- α-quartz SiO2(0001) surface with 9.7 geminal silanols/nm², band of the Si-O stretch of OH bonded to Si (the lower in wavenumber of 2 such; one mode per cell), 1.4 nm² cell: PBEsol (remark: not checked against measurements; less sure, as it couples to atoms that were held; rough, from few k-points) infrared band strength per cell, summed over the two in-plane axes 1200 km/mol